Simulation summary

Calculations on the (103) surface of Sc3SiS2 (Immm) with r2SCAN yield an E$_{vac}$ − E$_F$ of 3.42 eV.

Calculations on the NbSe$_5$ (010) surface (Cmcm) with rev-vdW-DF2 yield an E$_{vac}$ − E$_F$ of 4.59 eV.